1. IrLaSr (P3m1): vdW-DF-C09 density of states within about 0.2 eV of the Fermi level 0.405 states/eV per atom
2. Pd2SrP4 (I4/mmm): r2SCAN-L density of states within about 0.2 eV of the Fermi level 0.138 states/eV per atom